Simulation summary

With PBE+D3, we obtain for tetragonal Ga₄Sn₃Pb (space group I4̄2m) (remark: doubtful: it includes the strain energy of another functional's geometry) a formation energy of 0.1 eV per atom.

Calculations on tetragonal CrHfCN (space group P4/mmm) with GGA-PBEsol yield a formation energy of -0.7 eV per atom.

With PET-MAD-S 1.6 (machine-learned potential), we obtain for rock-salt germanium carbide (space group Fm3̄m) (remark: doubtful: it includes the strain energy of another functional's geometry) a formation energy of 1.3 eV per atom.

With GGA-PBE, we obtain for monoclinic ordered Zr₀.₅Ti₀.₅Si (space group P2₁/m) a formation energy of -0.8 eV per atom.

With GGA-PBE, we obtain for rhombohedral MgFeO₂ (space group R3̄m) a formation energy of -1.8 eV per atom.

With GGA-PBEsol, we obtain for tetragonal TiSnS₄ (space group I4̄m2) a formation energy of -0.7 eV per atom.

Calculations on rhombohedral Fe₅Co₄Ni (space group R3̄m) with rSCAN (remark: doubtful: it includes the strain energy of another functional's geometry) yield a formation energy of -0.1 eV per atom.

With GGA-PBE, we obtain for Pr2Fe12Si7 (space group P-6) a formation energy of -0.4 eV per atom.

Calculations on tetragonal silicon(IV) oxide (SiO₂) (space group I4₁/amd) with rSCAN (remark: doubtful: it includes the strain energy of another functional's geometry) yield a formation energy of -2.8 eV per atom. When SiO2 (phase not stated) is measured, the formation enthalpy is -910.9 kJ/mol (298 K).

Calculations on Li6V2CrF18 (space group C2/m) with PBE+U yield a formation energy of -3.1 eV per atom.

Calculations on rhombohedral RuIrNiAl (space group R3m) with r²SCAN (remark: doubtful: it includes the strain energy of another functional's geometry) yield a formation energy of -0.1 eV per atom.

With GGA-PBEsol, we obtain for hexagonal MgSi₃ (space group P6̄m2) (remark: doubtful: it includes the strain energy of another functional's geometry) a formation energy of 0.3 eV per atom.

With PET-OMat-S (machine-learned potential), we obtain for monoclinic TiNbAl₆ (space group C2/m) a formation energy of -0.4 eV per atom.

Calculations on ScPb2BiO6 (space group P4/mmm) with LAK (remark: doubtful: it includes the strain energy of another functional's geometry) yield a formation energy of -1.8 eV per atom.

Calculations on trigonal Pb₈C₇Ge (space group P3m1) with LDA (remark: doubtful: it includes the strain energy of another functional's geometry) yield a formation energy of 1.4 eV per atom.

With GGA-PBE, we obtain for stannite CuZn₂InSe₄ a formation energy of -0.6 eV per atom.

With PW91, we obtain for monoclinic PdHgP₄ (space group Pc) a formation energy of -0.1 eV per atom.

Calculations on trigonal MgZn₂S₂Se (space group P3m1) with GGA-PBEsol yield a formation energy of -0.9 eV per atom.

With GGA-PBEsol, we obtain for TaWCo6 (space group P4/mmm) a formation energy of -0.2 eV per atom.

Calculations on LaCo2C2 (space group I4/mmm) with SevenNet-l3i5 (machine-learned potential) yield a formation energy of -0.2 eV per atom.

Calculations on monoclinic Pt₄Ni₄Ge₃Ti₅ (space group Pm) with MACE-MPA-0 (machine-learned potential) yield a formation energy of -0.6 eV per atom.

With GGA-PBE, we obtain for hexagonal Sc₂CoSiN₄ (space group P6̄m2) a formation energy of -0.7 eV per atom.

Calculations on orthorhombic W₂MoReTe₈ (space group Pmm2) with r2SCAN+rVV10 yield a formation energy of -0.1 eV per atom.

Calculations on rhombohedral ScZnAlO₄ (space group R3m) with GGA-PBE (remark: doubtful: it includes the strain energy of another functional's geometry) yield a formation energy of -2.8 eV per atom.

With r2SCAN+rVV10, we obtain for trigonal ordered HfSe₁.₅Te₀.₅ (space group P3m1) (remark: doubtful: it includes the strain energy of another functional's geometry) a formation energy of -1.4 eV per atom.

Calculations on monoclinic SrVN₂ (space group P2₁/c) with PET-OMat-S (machine-learned potential) yield a formation energy of -1.1 eV per atom.

With GGA-PBEsol, we obtain for orthorhombic ordered Ba₀.₅Sr₀.₅TaO₃ (space group Amm2) a formation energy of -2.8 eV per atom.

With GGA-PBE, we obtain for monoclinic Ta₅VN₃ (space group Cm) a formation energy of -0.9 eV per atom.

Calculations on orthorhombic La₂FeCo₁₇Ge₈ (space group Fmmm) with GGA-PBE yield a formation energy of -0.3 eV per atom.

Calculations on orthorhombic scandium orthoniobate (ScNbO₄) (space group Cmmm) with GGA-PBE yield a formation energy of -3.0 eV per atom.

Calculations on trigonal ordered InSe₀.₇₅S₀.₂₅ (space group P3m1) (ordered P3m1 structure with 0% unlike-atom pairs) with LDA (remark: doubtful: it includes the strain energy of another functional's geometry) yield a formation energy of -0.5 eV per atom.

Calculations on tetragonal KLaIrO₄ (space group I4mm) with RPBE (remark: doubtful: it includes the strain energy of another functional's geometry) yield a formation energy of -1.7 eV per atom.